| crystal | symmetry | system | method | remark | specific surface energy [J/m²] | experimental value |
|---|---|---|---|---|---|---|
| triclinic Cd3Hg2STe4(0 1 0) surface | P1, #1 | 9.0 Å thin film | vdW-DF2 | doubtful: it includes the strain energy of another functional's geometry | 0.22 | - |
| tetragonal V3Mo2Rh(1 1 0) surface | P4/mmm, #123 | 4.3 Å thin film | HSE06 hybrid DFT | doubtful: it includes the strain energy of another functional's geometry | 2.76 | - |
| hcp tin(0001) surface | - | 10.7 Å thin film | r2SCAN meta-GGA | - | 0.30 | Sn (I41/amd): mean surface energy 0.68 J/m² (at the melting point) |
| Pd2Au3Sn2 | C2/m | (100) surface, 9.2 Å film | PET-OMat-S (machine-learned potential) | - | 0.77 | - |
| tetragonal ZrPbO4(1 1 0) surface | I41/a, #88 | 3.7 Å thin film | DFT (PBEsol) | - | 0.90 | - |
| orthorhombic AuAsTe(1 1 0) surface | Pnma, #62 | 8.5 Å thin film | DFT (PBEsol) | - | 0.37 | - |
| tetragonal Ti4IrRh(1 0 1) surface | P4/mmm, #123 | 8.7 Å thin film | SG4 | doubtful: it includes the strain energy of another functional's geometry | 2.66 | - |
| orthorhombic BiInSe3(0 1 0) surface | Pnma, #62 | 6.1 Å thin film | PET-MAD-S 1.6 (machine-learned potential) | - | 0.44 | - |
| cubic Ni4AgS8(0 0 1) surface | F-43m, #216 | 14.4 Å thin film | MS-B86bl | doubtful: it includes the strain energy of another functional's geometry | 0.18 | - |
| tetragonal Nb2MnPd(1 1 0) surface | P4/mmm, #123 | 8.1 Å thin film | HSE03 | doubtful: it includes the strain energy of another functional's geometry | 2.30 | - |
| trigonal In2Ga2AsSb3(11-20) surface | P3m1, #156 | 8.8 Å thin film | DFT-LDA | doubtful: it includes the strain energy of another functional's geometry | 0.42 | - |
| tetragonal Ag8As(1 0 0) surface | I4/mmm, #139 | 13.0 Å thin film | DFT-LDA | doubtful: it includes the strain energy of another functional's geometry | 1.44 | - |
| trigonal Cu4Al(0001) surface | P-3m1, #164 | 20.3 Å thin film | MACE-MPA-0 (machine-learned potential) | - | 1.39 | - |
| monoclinic Li2UTe3(0 1 0) surface | C2/m, #12 | 6.4 Å thin film | r2SCAN+SOC | doubtful: it includes the strain energy of another functional's geometry | 0.80 | - |
| tetragonal La6AgGa(1 0 0) surface | I4/mmm, #139 | 13.3 Å thin film | HSE06 hybrid DFT | doubtful: it includes the strain energy of another functional's geometry | 0.68 | - |
| tetragonal Zr5Rh4Cu(1 1 0) surface | P4/mmm, #123 | 9.3 Å thin film | HISS | doubtful: it includes the strain energy of another functional's geometry | 1.50 | - |